First-principles data

Calculations on Zr₆BeGa₃ (space group Amm2, orthorhombic) with DFT-r2SCAN yield a calculated density of 6.57 g cm⁻³, an energy relative to competing phases of 41 meV per atom, a cohesive energy per atom of 5.11 eV/atom and a density of states at the Fermi level of 0.98 per eV per atom.
Calculations on CaBr2·6H2O (space group P321) with r2SCAN+D3 yield a calculated density of 2.32 g cm⁻³ and an energy relative to competing phases of -6 meV per atom. Experiment gives it a density of 2.3 g/cm³ (298 K).
With DFT-PBE, we obtain for KSr3VAs4 (space group R3m) a calculated density of 4.01 g cm⁻³, an energy relative to competing phases of 104 meV per atom and a cohesive energy per atom of 3.32 eV/atom.
Calculations on La₂MgSn₂ (space group P4/mbm, tetragonal) with DFT-r2SCAN yield a calculated density of 5.90 g cm⁻³, an energy relative to competing phases of -6 meV per atom, a cohesive energy per atom of 4.02 eV/atom and a density of states at the Fermi level of 0.43 per eV per atom.
Calculations on LiSc₂TaN₄ (space group I4/mmm, tetragonal) (without spin polarization) with DFT-r2SCAN yield a calculated density of 6.48 g cm⁻³, a cohesive energy per atom of 6.30 eV/atom and a density of states at the Fermi level of 0.01 per eV per atom.
With DFT-r2SCAN, we obtain for RuVAsO₆ (space group P4₂nm, tetragonal) a calculated density of 6.04 g cm⁻³, a cohesive energy per atom of 5.13 eV/atom and a density of states at the Fermi level of 0.053 per eV per atom.
With DFT-r2SCAN, we obtain for Li₃Pt (space group Pm3̄m, cubic) a calculated density of 6.52 g cm⁻³, an energy relative to competing phases of 77 meV per atom, a cohesive energy per atom of 2.96 eV/atom and a density of states at the Fermi level of 0.31 per eV per atom.
With r2SCAN+U+rVV10, we obtain for Rb₃Mn₂F₉ (space group R3̄m, rhombohedral) a calculated density of 4.32 g cm⁻³, an energy relative to competing phases of 57 meV per atom and a density of states at the Fermi level of 0.06 per eV per atom.
Calculations on K₂NaMnF₆ (space group I4/mmm, tetragonal) with r2SCAN+U yield a calculated density of 3.15 g cm⁻³ and an energy relative to competing phases of -30 meV per atom.
Calculations on ordered K₁.₅Li₀.₅PtO₃ (space group C2/m, monoclinic) (without spin polarization) with DFT-PBE yield a calculated density of 6.45 g cm⁻³ and a cohesive energy per atom of 3.97 eV/atom.
Calculations on CoVCl₆ (space group R3̄, rhombohedral) with r2SCAN+U+rVV10 yield a calculated density of 3.24 g cm⁻³ and an energy relative to competing phases of 69 meV per atom.
Calculations on K₂Yb₂Sb₂F (space group I4/mmm, tetragonal) with DFT-r2SCAN yield a calculated density of 5.30 g cm⁻³, a cohesive energy per atom of 3.26 eV/atom and a density of states at the Fermi level of 0.83 per eV per atom.
Calculations on YSc3 (space group P63/mmc) with DFT-PBE yield a calculated density of 3.49 g cm⁻³, an energy relative to competing phases of 19 meV per atom, a cohesive energy per atom of 4.12 eV/atom and a density of states at the Fermi level of 2.15 per eV per atom.
With DFT-PBEsol, we obtain for Sr3VN3 (space group P63/m) a calculated density of 4.40 g cm⁻³.
Calculations on NaAg2CuF6 (space group P21) with DFT-r2SCAN yield a calculated density of 5.33 g cm⁻³, an energy relative to competing phases of -1 meV per atom and a cohesive energy per atom of 3.41 eV/atom.
Calculations on PaU₃Sb₅ (space group P6₃/mcm, hexagonal) with r2SCAN+rVV10 yield a calculated density of 10.58 g cm⁻³, an energy relative to competing phases of 0 meV per atom, a cohesive energy per atom of 4.96 eV/atom and a density of states at the Fermi level of 0.56 per eV per atom.
With DFT-r2SCAN, we obtain for LaTe₂ (space group P4/nmm, tetragonal) a calculated density of 6.74 g cm⁻³, an energy relative to competing phases of 5 meV per atom, a cohesive energy per atom of 4.44 eV/atom and a density of states at the Fermi level of 0.19 per eV per atom. Experiment gives it a density of 6.82 g/cm³ (Fe2As structure).
With r2SCAN+U+rVV10, we obtain for Na2Ti3Cl8 (space group R-3m) a calculated density of 2.53 g cm⁻³ and an energy relative to competing phases of 11 meV per atom.
Calculations on ErPtSn (space group P6̄2m, hexagonal) with DFT-PBE yield a calculated density of 12.33 g cm⁻³, an energy relative to competing phases of -123 meV per atom and a density of states at the Fermi level of 0.33 per eV per atom.
With r2SCAN+rVV10, we obtain for MgInBr₃ (space group Pm3̄m, cubic) a calculated density of 4.36 g cm⁻³, an energy relative to competing phases of 70 meV per atom and a cohesive energy per atom of 3.03 eV/atom.
With r2SCAN+U, we obtain for SrLaMnO₄ (space group Cmcm, orthorhombic) a calculated density of 6.07 g cm⁻³, an energy relative to competing phases of 6 meV per atom and a density of states at the Fermi level of 0.14 per eV per atom.
Calculations on inverse spinel CoFe₂O₄ (space group P4₁22, tetragonal) with r2SCAN+U yield a calculated density of 5.26 g cm⁻³ and an energy relative to competing phases of -34 meV per atom. When CoFe2O4 (inverse spinel, Fd-3m) is measured, the density is 5.29 g/cm³ (298 K, X-ray density).
With r2SCAN+U, we obtain for Ba3MnO4 (space group Immm) a calculated density of 5.26 g cm⁻³.
Calculations on ordered Cs₀.₅Rb₀.₅I (space group P4/mmm, tetragonal) with r2SCAN+rVV10 yield a calculated density of 4.44 g cm⁻³, an energy relative to competing phases of 3 meV per atom and a cohesive energy per atom of 2.88 eV/atom.
With DFT-r2SCAN, we obtain for CrWO₄ (space group I4₁md, tetragonal) a calculated density of 7.80 g cm⁻³, an energy relative to competing phases of 76 meV per atom and a cohesive energy per atom of 6.08 eV/atom.
With DFT-PBE, we obtain for Gd₂O₂Se (space group P3̄m1, trigonal) a calculated density of 7.74 g cm⁻³, an energy relative to competing phases of -88 meV per atom and a cohesive energy per atom of 6.30 eV/atom.
With DFT-r2SCAN, we obtain for BaPd₂P₂ (space group I4/mmm, tetragonal) a calculated density of 7.21 g cm⁻³, an energy relative to competing phases of 81 meV per atom, a cohesive energy per atom of 4.22 eV/atom and a density of states at the Fermi level of 0.38 per eV per atom.
With DFT-r2SCAN, we obtain for MgZrN₂ (space group I4₁/amd, tetragonal) a calculated density of 5.21 g cm⁻³, an energy relative to competing phases of -112 meV per atom and a cohesive energy per atom of 5.85 eV/atom.
Calculations on Cs5Cd2Tl10 (space group C2/m) with r2SCAN+rVV10 yield a calculated density of 7.53 g cm⁻³, an energy relative to competing phases of 8 meV per atom, a cohesive energy per atom of 1.95 eV/atom and a density of states at the Fermi level of 0.22 per eV per atom.
Calculations on AcCdInO4 (space group C2/c) with DFT-r2SCAN yield a calculated density of 7.74 g cm⁻³, an energy relative to competing phases of 51 meV per atom and a cohesive energy per atom of 4.92 eV/atom.
Calculations on W₄SiB₄ (space group Immm, orthorhombic) (without spin polarization) with DFT-PBE yield a calculated density of 13.89 g cm⁻³, a cohesive energy per atom of 7.26 eV/atom and a density of states at the Fermi level of 0.30 per eV per atom.
Calculations on NiPt₆Be (space group Fm3̄m, cubic) with DFT-r2SCAN yield a calculated density of 18.26 g cm⁻³, an energy relative to competing phases of 89 meV per atom, a cohesive energy per atom of 5.50 eV/atom and a density of states at the Fermi level of 0.97 per eV per atom.